cubic ZnS (F-43m) doped with Al on 3.12% of the Zn sites (8.0×10²⁰ cm⁻³), periodic array of neutral dopants, at the undoped r2SCAN lattice, site symmetry -43m; r²SCAN (remark: not checked against measurements); average first-shell distance around aluminum 2.277 Å; Al offset from the regular lattice position 0.00 Å; average nearest-neighbor distance of the replaced atom in the undoped crystal 2.334 Å
MgZnO2 in space group Pmc2₁ doped to 2.6×10²¹ cm⁻³ with Al on the Zn sublattice (12.5% of sites), ordered alloy, periodic array of neutral dopants, at the undoped r2SCAN lattice, site symmetry m; r²SCAN (remark: not checked against measurements); average first-shell distance around aluminum 1.794 Å; d_min(Al–NN) 1.790 Å; largest first-shell Al–neighbor separation 1.796 Å; Al offset from the regular lattice position 0.01 Å; average nearest-neighbor distance of the replaced atom in the undoped crystal 1.982 Å